Calculated properties

With binary-encounter-Bethe (BEB) theory on G0W0 levels//ωB97X-D3(BJ), we obtain for gaseous AlH2(NMe3) (name: dihydrido(trimethylamine)aluminium) (remark: not checked against measurements) a total ionization cross section at an incident electron energy of 50 eV of 15.5 Å², a total ionization cross section at an incident electron energy of 70 eV of 15.8 Å², a total ionization cross section at an incident electron energy of 100 eV of 15.0 Å², a total ionization cross section at an incident electron energy of 200 eV of 11.5 Å², a total ionization cross section at an incident electron energy of 500 eV of 6.56 Å² and a total ionization cross section at an incident electron energy of 1000 eV of 3.94 Å².
With binary-encounter-Bethe (BEB) theory on G0W0 levels//ωB97X-D3(BJ), we obtain for gaseous MnCp(CO)(PH3) (name: carbonyl(cyclopentadienyl)(phosphine)manganese) (remark: not checked against measurements; a ground state's spin is unsure) a total ionization cross section at an incident electron energy of 50 eV of 23.6 Å², a total ionization cross section at an incident electron energy of 70 eV of 25.1 Å², a total ionization cross section at an incident electron energy of 100 eV of 24.6 Å², a total ionization cross section at an incident electron energy of 200 eV of 20.0 Å², a total ionization cross section at an incident electron energy of 500 eV of 12.0 Å² and a total ionization cross section at an incident electron energy of 1000 eV of 7.38 Å².
With binary-encounter-Bethe (BEB) theory on G0W0 levels//ωB97X-D3(BJ), we obtain for gaseous As(OH)2 (name: dihydroxoarsenic) (remark: not checked against measurements) a total ionization cross section at an incident electron energy of 50 eV of 7.24 Å², a total ionization cross section at an incident electron energy of 70 eV of 7.75 Å², a total ionization cross section at an incident electron energy of 100 eV of 7.66 Å², a total ionization cross section at an incident electron energy of 200 eV of 6.24 Å², a total ionization cross section at an incident electron energy of 500 eV of 3.74 Å² and a total ionization cross section at an incident electron energy of 1000 eV of 2.29 Å².
With binary-encounter-Bethe (BEB) theory on G0W0 levels//ωB97X-D3(BJ), we obtain for gaseous P(NMe2)3 (name: tris(dimethylamino)phosphine) (remark: not checked against measurements) a total ionization cross section at an incident electron energy of 50 eV of 28.5 Å², a total ionization cross section at an incident electron energy of 70 eV of 30.0 Å², a total ionization cross section at an incident electron energy of 100 eV of 29.0 Å², a total ionization cross section at an incident electron energy of 200 eV of 22.8 Å², a total ionization cross section at an incident electron energy of 500 eV of 13.2 Å² and a total ionization cross section at an incident electron energy of 1000 eV of 7.99 Å².
With binary-encounter-Bethe (BEB) theory on G0W0 levels//ωB97X-D3(BJ), we obtain for gaseous AlMe(OiPr) (name: isopropoxo(methyl)aluminium) (remark: not checked against measurements) a total ionization cross section at an incident electron energy of 50 eV of 16.5 Å², a total ionization cross section at an incident electron energy of 70 eV of 17.2 Å², a total ionization cross section at an incident electron energy of 100 eV of 16.6 Å², a total ionization cross section at an incident electron energy of 200 eV of 13.0 Å², a total ionization cross section at an incident electron energy of 500 eV of 7.54 Å² and a total ionization cross section at an incident electron energy of 1000 eV of 4.55 Å².
Calculations on gaseous Mo(EtCp)2 (name: bis(ethylcyclopentadienyl)molybdenum) with binary-encounter-Bethe (BEB) theory on G0W0 levels//ωB97X-D3(BJ) (remark: not checked against measurements) yield a total ionization cross section at an incident electron energy of 50 eV of 42.9 Å², a total ionization cross section at an incident electron energy of 70 eV of 44.4 Å², a total ionization cross section at an incident electron energy of 100 eV of 42.6 Å², a total ionization cross section at an incident electron energy of 200 eV of 33.2 Å², a total ionization cross section at an incident electron energy of 500 eV of 19.2 Å² and a total ionization cross section at an incident electron energy of 1000 eV of 11.6 Å².
With binary-encounter-Bethe (BEB) theory on G0W0 levels//ωB97X-D3(BJ), we obtain for gaseous Nb(NtBu)Cl (name: (tert-butylimido)chloroniobium) (remark: not checked against measurements) a total ionization cross section at an incident electron energy of 50 eV of 22.9 Å², a total ionization cross section at an incident electron energy of 70 eV of 23.7 Å², a total ionization cross section at an incident electron energy of 100 eV of 22.8 Å², a total ionization cross section at an incident electron energy of 200 eV of 17.7 Å², a total ionization cross section at an incident electron energy of 500 eV of 10.3 Å² and a total ionization cross section at an incident electron energy of 1000 eV of 6.18 Å².
With binary-encounter-Bethe (BEB) theory on G0W0 levels//ωB97X-D3(BJ), we obtain for gaseous Y(EtCp)3 (name: tris(ethylcyclopentadienyl)yttrium) (remark: not checked against measurements) a total ionization cross section at an incident electron energy of 50 eV of 57.5 Å², a total ionization cross section at an incident electron energy of 70 eV of 60.0 Å², a total ionization cross section at an incident electron energy of 100 eV of 57.7 Å², a total ionization cross section at an incident electron energy of 200 eV of 45.0 Å², a total ionization cross section at an incident electron energy of 500 eV of 26.1 Å² and a total ionization cross section at an incident electron energy of 1000 eV of 15.7 Å².
Calculations on gaseous TaEtCl3 (name: trichloro(ethyl)tantalum) with binary-encounter-Bethe (BEB) theory on G0W0 levels//ωB97X-D3(BJ) (remark: not checked against measurements) yield a total ionization cross section at an incident electron energy of 50 eV of 20.5 Å², a total ionization cross section at an incident electron energy of 70 eV of 21.3 Å², a total ionization cross section at an incident electron energy of 100 eV of 20.4 Å², a total ionization cross section at an incident electron energy of 200 eV of 15.8 Å², a total ionization cross section at an incident electron energy of 500 eV of 9.09 Å² and a total ionization cross section at an incident electron energy of 1000 eV of 5.46 Å².
With binary-encounter-Bethe (BEB) theory on G0W0 levels//ωB97X-D3(BJ), we obtain for gaseous Ga(SiH3) (name: (silyl)gallium) (remark: not checked against measurements) a total ionization cross section at an incident electron energy of 50 eV of 9.18 Å², a total ionization cross section at an incident electron energy of 70 eV of 9.04 Å², a total ionization cross section at an incident electron energy of 100 eV of 8.32 Å², a total ionization cross section at an incident electron energy of 200 eV of 6.26 Å², a total ionization cross section at an incident electron energy of 500 eV of 3.69 Å² and a total ionization cross section at an incident electron energy of 1000 eV of 2.29 Å².
Calculations on gaseous ZrH2 (name: zirconium dihydride) with binary-encounter-Bethe (BEB) theory on G0W0 levels//ωB97X-D3(BJ) (remark: not checked against measurements) yield a total ionization cross section at an incident electron energy of 50 eV of 7.71 Å², a total ionization cross section at an incident electron energy of 70 eV of 7.52 Å², a total ionization cross section at an incident electron energy of 100 eV of 6.90 Å², a total ionization cross section at an incident electron energy of 200 eV of 5.09 Å², a total ionization cross section at an incident electron energy of 500 eV of 2.85 Å² and a total ionization cross section at an incident electron energy of 1000 eV of 1.69 Å².
Calculations on gaseous Mo(Me-amd) (name: (N,N'-dimethylacetamidinato)molybdenum) with binary-encounter-Bethe (BEB) theory on G0W0 levels//ωB97X-D3(BJ) (remark: not checked against measurements) yield a total ionization cross section at an incident electron energy of 50 eV of 22.9 Å², a total ionization cross section at an incident electron energy of 70 eV of 23.7 Å², a total ionization cross section at an incident electron energy of 100 eV of 22.8 Å², a total ionization cross section at an incident electron energy of 200 eV of 17.9 Å², a total ionization cross section at an incident electron energy of 500 eV of 10.4 Å² and a total ionization cross section at an incident electron energy of 1000 eV of 6.28 Å².
With binary-encounter-Bethe (BEB) theory on G0W0 levels//ωB97X-D3(BJ), we obtain for gaseous Ru(chd) (name: (1,3-cyclohexadiene)ruthenium) (remark: not checked against measurements) a total ionization cross section at an incident electron energy of 50 eV of 25.2 Å², a total ionization cross section at an incident electron energy of 70 eV of 25.9 Å², a total ionization cross section at an incident electron energy of 100 eV of 24.8 Å², a total ionization cross section at an incident electron energy of 200 eV of 19.4 Å², a total ionization cross section at an incident electron energy of 500 eV of 11.2 Å² and a total ionization cross section at an incident electron energy of 1000 eV of 6.79 Å².
With binary-encounter-Bethe (BEB) theory on G0W0 levels//ωB97X-D3(BJ), we obtain for gaseous SiMe2(OSiH3) (name: dimethyl(siloxo)silicon) (remark: not checked against measurements) a total ionization cross section at an incident electron energy of 50 eV of 15.0 Å², a total ionization cross section at an incident electron energy of 70 eV of 15.6 Å², a total ionization cross section at an incident electron energy of 100 eV of 15.0 Å², a total ionization cross section at an incident electron energy of 200 eV of 11.6 Å², a total ionization cross section at an incident electron energy of 500 eV of 6.69 Å² and a total ionization cross section at an incident electron energy of 1000 eV of 4.02 Å².
Calculations on gaseous AlMe(NH2) (name: amido(methyl)aluminium) with binary-encounter-Bethe (BEB) theory on G0W0 levels//ωB97X-D3(BJ) (remark: not checked against measurements) yield a total ionization cross section at an incident electron energy of 50 eV of 9.53 Å², a total ionization cross section at an incident electron energy of 70 eV of 9.71 Å², a total ionization cross section at an incident electron energy of 100 eV of 9.17 Å², a total ionization cross section at an incident electron energy of 200 eV of 6.98 Å², a total ionization cross section at an incident electron energy of 500 eV of 3.97 Å² and a total ionization cross section at an incident electron energy of 1000 eV of 2.38 Å².
Calculations on gaseous MnH(CO) (name: carbonylhydridomanganese) with binary-encounter-Bethe (BEB) theory on G0W0 levels//ωB97X-D3(BJ) (remark: not checked against measurements) yield a total ionization cross section at an incident electron energy of 50 eV of 7.05 Å², a total ionization cross section at an incident electron energy of 70 eV of 7.58 Å², a total ionization cross section at an incident electron energy of 100 eV of 7.63 Å², a total ionization cross section at an incident electron energy of 200 eV of 6.52 Å², a total ionization cross section at an incident electron energy of 500 eV of 4.15 Å² and a total ionization cross section at an incident electron energy of 1000 eV of 2.61 Å².
Calculations on gaseous AlMe(nPr) (name: methyl(propyl)aluminium) with binary-encounter-Bethe (BEB) theory on G0W0 levels//ωB97X-D3(BJ) (remark: not checked against measurements) yield a total ionization cross section at an incident electron energy of 50 eV of 15.8 Å², a total ionization cross section at an incident electron energy of 70 eV of 16.2 Å², a total ionization cross section at an incident electron energy of 100 eV of 15.3 Å², a total ionization cross section at an incident electron energy of 200 eV of 11.7 Å², a total ionization cross section at an incident electron energy of 500 eV of 6.63 Å² and a total ionization cross section at an incident electron energy of 1000 eV of 3.97 Å².
Calculations on gaseous AlH(NHMe) (name: hydrido(methylamido)aluminium) with binary-encounter-Bethe (BEB) theory on G0W0 levels//ωB97X-D3(BJ) (remark: not checked against measurements) yield a total ionization cross section at an incident electron energy of 50 eV of 9.49 Å², a total ionization cross section at an incident electron energy of 70 eV of 9.66 Å², a total ionization cross section at an incident electron energy of 100 eV of 9.11 Å², a total ionization cross section at an incident electron energy of 200 eV of 6.94 Å², a total ionization cross section at an incident electron energy of 500 eV of 3.95 Å² and a total ionization cross section at an incident electron energy of 1000 eV of 2.36 Å².
With binary-encounter-Bethe (BEB) theory on G0W0 levels//ωB97X-D3(BJ), we obtain for gaseous ZrCl(OH) (name: chloro(hydroxo)zirconium) (remark: not checked against measurements; a ground state's spin is unsure) a total ionization cross section at an incident electron energy of 50 eV of 11.1 Å², a total ionization cross section at an incident electron energy of 70 eV of 11.4 Å², a total ionization cross section at an incident electron energy of 100 eV of 10.9 Å², a total ionization cross section at an incident electron energy of 200 eV of 8.48 Å², a total ionization cross section at an incident electron energy of 500 eV of 4.93 Å² and a total ionization cross section at an incident electron energy of 1000 eV of 2.98 Å².
With binary-encounter-Bethe (BEB) theory on G0W0 levels//ωB97X-D3(BJ), we obtain for gaseous Si(NMe2)4 (name: tetrakis(dimethylamino)silane) (remark: not checked against measurements) a total ionization cross section at an incident electron energy of 50 eV of 36.3 Å², a total ionization cross section at an incident electron energy of 70 eV of 38.3 Å², a total ionization cross section at an incident electron energy of 100 eV of 37.1 Å², a total ionization cross section at an incident electron energy of 200 eV of 29.2 Å², a total ionization cross section at an incident electron energy of 500 eV of 17.0 Å² and a total ionization cross section at an incident electron energy of 1000 eV of 10.3 Å².
With binary-encounter-Bethe (BEB) theory on G0W0 levels//ωB97X-D3(BJ), we obtain for gaseous InH(NH2) (name: amidohydridoindium) (remark: not checked against measurements) a total ionization cross section at an incident electron energy of 50 eV of 7.75 Å², a total ionization cross section at an incident electron energy of 70 eV of 8.11 Å², a total ionization cross section at an incident electron energy of 100 eV of 7.89 Å², a total ionization cross section at an incident electron energy of 200 eV of 6.42 Å², a total ionization cross section at an incident electron energy of 500 eV of 3.92 Å² and a total ionization cross section at an incident electron energy of 1000 eV of 2.43 Å².
Calculations on gaseous ZrI (name: zirconium monoiodide) with binary-encounter-Bethe (BEB) theory on G0W0 levels//ωB97X-D3(BJ) (remark: not checked against measurements; a ground state's spin is unsure) yield a total ionization cross section at an incident electron energy of 50 eV of 13.4 Å², a total ionization cross section at an incident electron energy of 70 eV of 12.8 Å², a total ionization cross section at an incident electron energy of 100 eV of 11.6 Å², a total ionization cross section at an incident electron energy of 200 eV of 8.36 Å², a total ionization cross section at an incident electron energy of 500 eV of 4.58 Å² and a total ionization cross section at an incident electron energy of 1000 eV of 2.70 Å².
Calculations on gaseous P(NMe2)2 (name: bis(dimethylamido)phosphorus) with binary-encounter-Bethe (BEB) theory on G0W0 levels//ωB97X-D3(BJ) (remark: not checked against measurements) yield a total ionization cross section at an incident electron energy of 50 eV of 20.5 Å², a total ionization cross section at an incident electron energy of 70 eV of 21.4 Å², a total ionization cross section at an incident electron energy of 100 eV of 20.6 Å², a total ionization cross section at an incident electron energy of 200 eV of 16.0 Å², a total ionization cross section at an incident electron energy of 500 eV of 9.28 Å² and a total ionization cross section at an incident electron energy of 1000 eV of 5.59 Å².
Calculations on gaseous Ge(vinyl) (name: vinylgermanium) with binary-encounter-Bethe (BEB) theory on G0W0 levels//ωB97X-D3(BJ) (remark: not checked against measurements) yield a total ionization cross section at an incident electron energy of 50 eV of 9.62 Å², a total ionization cross section at an incident electron energy of 70 eV of 9.61 Å², a total ionization cross section at an incident electron energy of 100 eV of 8.92 Å², a total ionization cross section at an incident electron energy of 200 eV of 6.64 Å², a total ionization cross section at an incident electron energy of 500 eV of 3.71 Å² and a total ionization cross section at an incident electron energy of 1000 eV of 2.21 Å².